Mg3Sb2 (P-3m1) / r²SCAN+rVV10 / ρ<sub>calc</sub> 4.05 g cm⁻³ / energy relative to competing phases 7 meV/atom / cohesive energy 2.69 eV atom⁻¹ [experimental value: density 3.99 g/cm³]
La2IrZn3 (Cm) / r²SCAN / total magnetic moment per atom 0.00 μB/atom
Lu<sub>2</sub>IrAg(1 1 0) (Fm-3m, no. 225) / r²SCAN+rVV10 / E<sub>vac</sub> − E<sub>F</sub> 3.78 eV
Hf2Cr2C3 (C2/m) / r²SCAN+rVV10 / cell volume per atom 11.7 Å^3/atom
Ag<sub>2</sub>SiSe<sub>2</sub>S (Cmc2<sub>1</sub>, no. 36) / r²SCAN+rVV10 / ρ<sub>calc</sub> 5.25 g cm⁻³ / energy relative to competing phases 54 meV/atom / cohesive energy 3.61 eV atom⁻¹
Heusler MgNi<sub>2</sub>Sb(1 1 0) / r²SCAN / H<sub>2</sub>O adsorption energy (r2SCAN) -0.87 eV / NH<sub>3</sub> adsorption energy (r2SCAN) -1.01 eV / ΔE<sub>ad</sub>(H<sub>2</sub>O) − ΔE<sub>ad</sub>(NH<sub>3</sub>) from DFT with r²SCAN 0.139 eV
Fe<sub>3</sub>Al<sub>2</sub>Ge(10-10) (P-3m1, no. 164), treated as non-magnetic / r²SCAN+rVV10 / surface energy γ 2.91 J m-2
Zr<sub>3</sub>SiO<sub>8</sub> (I-42m, no. 121), aluminum interstitial defect (Al<sub>i</sub>) / r²SCAN / excess volume of the cell with one added Al atom over the pristine cell 18.5 Å3 / total magnetic moment of the cell with one extra Al atom relative to the pristine cell 3 μ_B